Rb$_{3}$AgAu$_{2}$C$_{6}$N$_{6}$ [P$\bar{1}$, triclinic] by GGA-PBE -> m$_{h}$* (harmonic average over directions) 2.117 m₀, energy relative to the composition-weighted average of RbAuC$_{2}$N$_{2}$ and RbAgC$_{2}$N$_{2}$ in their R$\bar{3}$ forms -0.483 meV/atom
KLaNb2O6 [P4/mmm] by r²SCAN -> density of states within about 0.4 eV of the Fermi energy 0.300 states/eV per atom
Sc$_{3}$BiO$_{6}$ [R3, rhombohedral], Sc$_{Bi}^{×}$, 40-atom supercell, elemental reference states by GGA-PBEsol -> formation energy E$_{f}$ -5.64 eV
TaNbRu$_{2}$ [P4/mmm, tetragonal] by PET-OMat-S (machine-learned potential) -> minimum optical phonon frequency ω$_{min}$ at the Γ point (imaginary modes negative) 107.3 1/cm
In$_{2}$SbBi [P4mm, tetragonal] by PBE+D3(BJ) -> lattice parameter a 4.876 Å, unit-cell edge length c 4.804 Å
MoTeSe [C2/m] by LDA -> E$_{form}$ -0.43 eV atom⁻¹
In$_{2}$SeS [Pm, monoclinic], As$_{S}$ (site 2 of 2), 1 out of 8 by r2SCAN+D3(BJ) -> substitution energy 1.88 eV
Sn3S5Se [P3m1], Bi substituting for Se, 1 in 4 by LDA (remark: doubtful: it includes the strain energy of another functional's geometry) -> substitution energy 1.29 eV
Sc2O3 [P-3m1], (11-20) surface, 10.1 Å film by HSE -> valence band maximum below the vacuum level 5.73 eV
Mg2CdZnO4 [P3m1] by HSE06@PBE -> calculated largest energy gap near the Fermi level 2.122 eV, calculated energy gap between occupied and unoccupied states 2.122 eV
Fe$_{3}$Sn [Fm$\bar{3}$m, cubic], (110) surface, 4.2 Å slab by GGA-PBEsol -> mean nearest-neighbor separation 2.455 Å, film thickness (nucleus to nucleus) 2.897 Å, shortest interatomic distance 2.368 Å
ReSTe [F$\bar{4}$3m, cubic], (001) surface, 15.0 Å slab by GGA-PBE -> vacuum work function 4.69 eV